First-principles data

Within TPSS, HfZrTaSe6 [R3] is found to have an optical reflectivity at a wavelength of 589 nm of 40.95 %, an index of refraction at 589 nm of 2.202, a 589 nm extinction coefficient of 2.160, an index of refraction at 193 nm of 1.779 and a 193 nm extinction coefficient of 2.110.
Within PBEsol, In3Au2P5 [P4/mmm] (on the lattice of In3Ga2P5) is found to have an optical reflectivity at a wavelength of 589 nm of 60.70 %, an index of refraction at 589 nm of 2.439, a 589 nm extinction coefficient of 3.605, an index of refraction at 193 nm of 0.935 and a 193 nm extinction coefficient of 2.256.
Within PBEsol, T′-La2CuO4 [I4/mmm] is found to have an optical reflectivity at a wavelength of 589 nm of 9.866 %, an index of refraction at 589 nm of 1.875, a 589 nm extinction coefficient of 0.236, an index of refraction at 193 nm of 2.336 and a 193 nm extinction coefficient of 1.165.
Within LDA, Mo2Ni7 [C2/m] is found to have an optical reflectivity at a wavelength of 589 nm of 69.25 %, an index of refraction at 589 nm of 3.306, a 589 nm extinction coefficient of 4.947, an index of refraction at 193 nm of 0.979 and a 193 nm extinction coefficient of 1.895.
Mg3Y3PtCoAl [P-6] was studied in PBEsol, where its optical reflectivity at a wavelength of 589 nm equals 60.80 %, its index of refraction at 589 nm equals 2.466, its 589 nm extinction coefficient equals 3.626, its index of refraction at 193 nm equals 1.079 and its 193 nm extinction coefficient equals 1.937.
Within r2SCAN, Sc3As2Se [P-3m1] (+1.5% uniaxial strain along [11-20]) is found to have an optical reflectivity at a wavelength of 589 nm of 32.85 %, an index of refraction at 589 nm of 3.107, a 589 nm extinction coefficient of 1.282, an index of refraction at 193 nm of 1.864 and a 193 nm extinction coefficient of 1.840.
Within r2SCAN, Ni2N [P42/mnm] is found to have an optical reflectivity at a wavelength of 589 nm of 60.13 %, an index of refraction at 589 nm of 3.203, a 589 nm extinction coefficient of 3.804, an index of refraction at 193 nm of 1.338 and a 193 nm extinction coefficient of 1.188.
Within r2SCAN, CaZnCdSO6 [R3] is found to have an optical reflectivity at a wavelength of 589 nm of 11.50 %, an index of refraction at 589 nm of 2.026, a 589 nm extinction coefficient of 0.000, an index of refraction at 193 nm of 2.251 and a 193 nm extinction coefficient of 0.582.
Ti3Nb3Au2 [R32] was studied in PBEsol, where its optical reflectivity at a wavelength of 589 nm equals 67.76 %, its index of refraction at 589 nm equals 2.914, its 589 nm extinction coefficient equals 4.565, its index of refraction at 193 nm equals 1.287 and its 193 nm extinction coefficient equals 2.521.
Within r2SCAN, TiPdGe [Pnma] (-1% biaxial strain in the (100) plane) is found to have an optical reflectivity at a wavelength of 589 nm of 54.90 %, an index of refraction at 589 nm of 3.299, a 589 nm extinction coefficient of 3.283, an index of refraction at 193 nm of 1.646 and a 193 nm extinction coefficient of 1.951.
TaCoSi [P4/nmm] was studied in TASK, where its optical reflectivity at a wavelength of 589 nm equals 48.11 %, its index of refraction at 589 nm equals 4.078, its 589 nm extinction coefficient equals 2.377, its index of refraction at 193 nm equals 1.542 and its 193 nm extinction coefficient equals 2.952.
ordered Nb2In0.5Ga0.5C [P-6m2] was studied in TPSS, where its optical reflectivity at a wavelength of 589 nm equals 48.95 %, its index of refraction at 589 nm equals 3.898, its 589 nm extinction coefficient equals 2.560, its index of refraction at 193 nm equals 2.061 and its 193 nm extinction coefficient equals 2.729.